Calculated properties

compound & symmetry & functional & net magnetic moment μ [μB per atom] \\
\hline
double perovskite Ca$_{2}$FeSbO$_{6}$ & - & r²SCAN+U & 0.00 \\
sodium magnesium arsenide Na$_{2}$MgAs$_{2}$ & P4/mbm & r²SCAN+rVV10 & 0.00 \\